First-principles data

[r2SCAN+D3(BJ)] TaPO5 [P4/nmm, no. 129] (remark: doubtful: it includes the strain energy of another functional's geometry): ΔEf = -2.81 eV per atom